{"compound": "scandium osmium silicide ScOsSi3", "space_group": "Cmmm", "method": "revTPSS", "formation energy [eV per atom]": -0.46}
{"compound": "TaZn2 intermetallic", "space_group": "Fd-3m", "system": "(100) facet", "method": "r2SCAN+rVV10", "work function [eV]": 4.28}
{"compound": "Si3As", "space_group": "C2/m", "method": "r2SCAN0", "magnetic moment [μB per atom]": 0.00}
{"compound": "YScTi intermetallic", "space_group": "P6_3/mmc", "method": "r2SCAN, from the Fermi surface", "mean plasma frequency [eV]": 1.65}
{"compound": "Na5RhTi2Se8", "space_group": "C2/m", "method": "r2SCAN+rVV10", "volume [Å³ per atom]": 21.1}
{"compound": "La4As2O4S5", "space_group": "P1", "method": "a fit to the RPA's screening (on r2SCAN's bands)", "inverse range of the screening [Å⁻¹]": 1.30}
{"compound": "yttria (Y2O3)", "space_group": "P-3m1", "system": "temperature: 300, grain: 20", "method": "Boltzmann equation in PET-MAD, on a structure that the potential relaxed and DFT didn't", "mean lattice thermal conductivity in grains of 20 nm at 300 K by the Boltzmann equation in a learned potential [W/(m K)]": 3.36}
{"compound": "potassium vanadium sulfide KVS2", "space_group": "R-3m", "method": "r²SCAN", "remark": "the magnetic order is undecided", "largest atomic moment [μB]": 1.80, "magnetisation [T]": 0.28}
{"compound": "cesium cadmium phosphide CsCdP", "space_group": "P4/nmm", "system": "temperature: 300", "method": "Boltzmann equation in PET-MAD, on a structure that the potential relaxed and DFT didn't", "share of the lattice thermal conductivity that is tunnelling between modes at 300 K by the Boltzmann equation in a learned potential [%]": 3.28, "share of the heat-carrying phonons' scattering that is by four-phonon collisions at 300 K by the Boltzmann equation in a learned potential [%]": 16.6, "free path beyond which half of the heat is carried at 300 K by the Boltzmann equation in a learned potential [nm]": 14.1, "lattice thermal conductivity along a at 300 K by the Boltzmann equation in a learned potential [W/(m K)]": 2.55, "lattice thermal conductivity along b at 300 K by the Boltzmann equation in a learned potential [W/(m K)]": 2.55, "lattice thermal conductivity along c at 300 K by the Boltzmann equation in a learned potential [W/(m K)]": 0.92}
{"compound": "Sc7As4Te3", "space_group": "R-3m", "system": "spin-orbit: if heavy", "method": "the Boltzmann equation for a metal (r2SCAN, scaled by Ziman's formula, with PBEsol's spin-orbit correction)", "phonon-limited resistivity at 77 K by Ziman's formula in r2SCAN, with any correction for spin-orbit coupling [μΩ cm]": 3.20}
{"compound": "beryllium gallium oxide BeGa2O4", "space_group": "I-42d", "system": "temperature: 300", "method": "Boltzmann equation in PET-MAD, on a structure that the potential relaxed and DFT didn't", "share of the lattice thermal conductivity that is tunnelling between modes at 300 K by the Boltzmann equation in a learned potential [%]": 1.49, "share of the heat-carrying phonons' scattering that is by four-phonon collisions at 300 K by the Boltzmann equation in a learned potential [%]": 4.7, "free path beyond which half of the heat is carried at 300 K by the Boltzmann equation in a learned potential [nm]": 80.7, "lattice thermal conductivity along a at 300 K by the Boltzmann equation in a learned potential [W/(m K)]": 22.88, "lattice thermal conductivity along b at 300 K by the Boltzmann equation in a learned potential [W/(m K)]": 22.88, "lattice thermal conductivity along c at 300 K by the Boltzmann equation in a learned potential [W/(m K)]": 25.84}
{"compound": "lead lanthanum titanium oxide Pb4La4Ti7O24", "space_group": "Cmce", "system": "(130) facet", "method": "r²SCAN", "surface energy [J/m²]": 1.69}